Hg4S2SeTe (P-4m2) by HSEsol => calculated E_gap 0.00 eV
SrLaPd2As2 (Imm2) by HSE06 => calculated E_gap 0.00 eV